Computed values

the Cr-Co-Al compound CrCo<sub>2</sub>Al (Fm-3m) was studied in LDA, where its net magnetization equals 0.7 μB per atom. When it is measured, the saturation moment per atom is 0.325 μB (low temperature compared to Tc, SQUID magnetometry).